Simulation summary

crystal; space group; system; method; remark; result
MoO(CH3) adsorbed on the Mo(110) surface; -; -; rev-vdW-DF2; -; Mo-O bond length within the adsorbate 2.16 Å
scission of surface-bound Ir(CH2CHCH)(CO)3 into surface-bound Ir(CO)3 and CH2CHCH on Ir(111); -; -; optB88-vdW//rev-vdW-DF2; this method puts whole depositions too far uphill; reaction energy (each species adsorbed separately) -0.56 eV
an adlayer of acac on Al-terminated θ-CuAl2(001); -; 1.46 nm² cell, acac: acetylacetonate; r²SCAN+rVV10//rev-vdW-DF2; "not checked against measurements; the surface itself rearranges; lies above a mixture of thinner and denser layers in rev-vdW-DF2; may be too high, as it was run without spin"; mean formation energy per adsorbate (2.1 per nm², against CH4(g), H2O(g) and H2(g)) 3.04 eV
aqueous cleavage of the Si-O bond of Si(OH)2-O in the ring Si(OH)2O(SiH2O)4 (a cluster model of SiO2) by HF2⁻; -; microsolvated by 3 extra waters, 1 mol/L etchant, associative route; LC-ωPBE-D3(BJ)/SMD//B3LYP-D4; this method missed its lab check; Gibbs energy of the product complex relative to the separated reactants (25 °C) 14.0 kJ/mol
Si-site-doped SiGe (F-43m) with 8.7×10²⁰ Sb atoms per cm³ (3.7% of that sublattice); -; periodically doped ordered alloy, neutral impurities, r2SCAN cell parameters from before doping, excluding SOC; HSE06 on r²SCAN geometries; not checked against measurements; "band velocity relative to the undoped band's (corrected for the array's band folding, at the Fermi surface) 1.01; spectral weight kept by the unfolded band (at the Fermi surface) 99 %; share of the band on Sb (at the Fermi surface) 4.9 %; share of the band on the replaced atom before doping (at the Fermi surface) 1.7 %"
gaseous GeMe2(SiH3); -; name: dimethyl(silyl)germanium; ωB97M-V//ωB97X-D3(BJ); -; "Ge 4p share of the extra electron's orbital in the relaxed anion 57 %; Ge 4s share of the extra electron's orbital in the relaxed anion 18 %; H 1s share of the extra electron's orbital in the relaxed anion 9 %; C 2p share of the extra electron's orbital in the relaxed anion 5 %; Si 3p share of the extra electron's orbital in the relaxed anion 5 %; root-mean-square radius of the extra electron's orbital in the relaxed anion 2.0 Å"
3-atom Sn cluster on the bare, p(2×2)-reconstructed Si(100) surface with buckled dimers; -; most stable structure located, not reacted with the substrate; r²SCAN+rVV10; this method missed its lab check; binding energy per atom against free atoms (positive if bound) 3.84 eV
α-cristobalite SiO2(101) with 4.9 single Si-OH groups per nm²; -; "reaction O-HfCl3* + glycol → O-HfCl2(OCH2CH2OH)* + HCl (co-reactant's ligand exchange; following O-H* + HfCl4 → O-HfCl3* + HCl; the grafted Hf is bonded to one O and one OH of the surface), surface supercell of 1.63 nm²"; transition-state theory on ωB97M-V//r²SCAN+rVV10; "r2SCAN+rVV10 missed its lab check on barriers; a lower path may exist; the products lie above the transition state"; "log10 of the rate of crossing the barrier in s⁻¹ (from the gas at 1 Torr, per free site, 300 °C) 4.8; log10 of the rate of crossing the barrier in s⁻¹ (from the gas at 1 Torr, per free site, 400 °C) 3.9; log10 of the rate constant of crossing the barrier in s⁻¹ (from the adsorbed state, 100 °C) 1.0; log10 of the rate constant of crossing the barrier in s⁻¹ (from the adsorbed state, 200 °C) 3.4; log10 of the rate constant of crossing the barrier in s⁻¹ (from the adsorbed state, 300 °C) 4.9; log10 of the rate constant of crossing the barrier in s⁻¹ (from the adsorbed state, 400 °C) 6.0"
the gas-phase reaction TiF4 + H2O → TiF3(OH) + HF; -; -; PBE0-D3(BJ); -; "magnitude of the transition state's imaginary frequency 616 cm-1; O-H distance in the transition state (breaking bond) 1.242 Å; Ti-F distance in the transition state (breaking bond) 2.096 Å; F-H distance in the transition state (forming bond) 1.105 Å; Ti-O distance in the transition state (forming bond) 1.946 Å"
the gas-phase dissociative electron attachment e⁻ + SiMe3(StBu) → SiMe2(StBu)⁻ + CH3; -; -; B2GP-PLYP-D3(BJ)//ωB97X-D3(BJ); not checked against measurements; thermochemical threshold energy at 0 K 2.39 eV
amorphous In-Ga-Zn oxide (In:Ga:Zn = 2:1:1); -; "Ga atom (bonded to 4 O; 2.47 Å from the defect) at an O vacancy holding two H (charge 0; as two H on metals; the missing O was bonded to 1 In, 1 Ga and 2 Zn; nearest metals In at 1.9 Å, Ga at 2.0 Å, Zn at 2.1 Å, Zn at 2.2 Å and Zn at 3.6 Å)"; r2SCAN; "such values missed their lab check; a learned potential made the glass"; "quadrupole coupling C_Q of ⁷¹Ga 13.1 MHz; field-gradient asymmetry η 0.77"
MoRhP; Pnma, no. 62; r2SCAN-relaxed structure, b < a < c; PBEsol + Boltzmann transport with a constant relaxation time; "the same calculation in r2SCAN missed its lab check on Hall coefficients for a constant mean free path; the mean Hall coefficient's sign depends on the scattering that is assumed; so anisotropic that a polycrystal's value can lie far from the mean"; "ordinary weak-field Hall coefficient at 295 K (negative if electron-like) (field along a) 12.2 ×10⁻¹⁰ m³/C; ordinary weak-field Hall coefficient at 295 K (negative if electron-like) (field along b) -11.3 ×10⁻¹⁰ m³/C; ordinary weak-field Hall coefficient at 295 K (negative if electron-like) (field along c) 3.01 ×10⁻¹⁰ m³/C; ordinary weak-field Hall coefficient at 295 K (negative if electron-like) (averaged over directions) 1.29 ×10⁻¹⁰ m³/C"
2H-MoS2 (P63/mmc) with N on 6.25% of the S sites (2.3×10²¹ cm⁻³); -; bulk layered crystal, periodic array of neutral dopants, at the undoped r2SCAN+rVV10 lattice, no spin-orbit coupling; LAK on r²SCAN+rVV10 geometries; "not checked against measurements; its carriers are neither clearly free nor bound"; "shift of the conduction band edge on doping (aligned at the host's cores) 0.130 eV; spectral weight kept by the conduction band edge 87 %; share of the conduction band edge on N 0.7 %"
CH3CH2CC* on Co/Si-terminated CoSi2(110); -; -; optB88-vdW//rev-vdW-DF2; the same calculation in rev-vdW-DF2 missed its lab check; formation energy (against CH4(g) and H2(g)) 4.02 eV
gaseous MnI(CO); -; name: carbonyliodomanganese; binary-encounter-Bethe (BEB) theory on Hartree-Fock orbitals with an ωB97M-V threshold; "not checked against measurements; Hartree-Fock's electronic state may differ from DFT's"; "total electron-impact ionization cross section at 8 eV 0.0443 Å²; total electron-impact ionization cross section at 10 eV 0.258 Å²; total electron-impact ionization cross section at 12 eV 1.22 Å²; total electron-impact ionization cross section at 15 eV 2.90 Å²; total electron-impact ionization cross section at 20 eV 5.29 Å²; total electron-impact ionization cross section at 30 eV 8.42 Å²"
isolated HfO2(110) slab of 5 cation layers cleaved from the bulk polar orthorhombic Pmn21 phase; -; reference cell for hkl: 3.4 × 5.1 × 3.8 Å, adsorbate loading per face: 2 H2O per 47 Å²; r²SCAN+rVV10; "not checked against measurements; sensitive to the arrangement of H"; "mean bond length of OH bound to 2 cations (at the face with the higher vacuum level) 2.12 Å; mean Bader charge of OH bound to 2 cations (at the face with the higher vacuum level) -0.68 e"